compound & space group & theory & DOS near E$_F$ (about ±0.2 eV) [states/eV per atom] \\
\hline
Ag$_4$PdCuSn$_2$ & Pm & DFT-PBEsol & 0.303 \\
Mo$_3$Al$_5$ & Pmmm & DFT-PBEsol & 0.616 \\